DFT results

We ran r2SCAN+U on NaMnSbO4 (P4/nmm) and found that its formation enthalpy is -1.77 eV per atom.

When (H₃O)LiSO₄ (R3, No. 146) is calculated with HSE, the computed band gap is 7.38 eV.